Simulation summary

| formula | symmetry | system | functional | remark | result |
|---|---|---|---|---|---|
| trigonal GeMoSi | P3212, trigonal | - | HISS | - | average volume per atom 13.8 Å^3/atom |
| C54 Ge2Ti | - | - | LDA | without LO-TO splitting | highest optical phonon frequency at Γ 324 cm^-1 |
| tetragonal O6ScTaZr | P42nm, tetragonal | (001) biaxial strain, ε = +1.2% | r2SCAN+rVV10 | - | average volume per atom 12.3 Å^3/atom |
| hexagonal AlIn2P3 | P63mc, hexagonal | - | HSEsol | - | calculated band gap 1.91 eV |
| tetragonal AuBr6Cs2Cu | I4/mmm, tetragonal | - | PBEsol | doubtful: two programs disagree under PBEsol | CBM effective mass 0.28 mₑ |
| tetragonal AgO2Sr | P4/mmm, tetragonal | - | HISS | - | lowest zone-center optical phonon frequency (negative if imaginary) 109.0 cm^-1 |
| tetragonal AgAl2AuLa8 | I4/mmm, tetragonal | - | vdW-DF-C09 | - | calculated band gap 0.00 eV |
| orthorhombic Au4InSn3 | Pmm2, orthorhombic | same cell size and shape as Au4AgSn3 | HSE06 | - | density of electronic states g(E) within roughly 0.2 eV on either side of the Fermi level 0.255 states/eV per atom |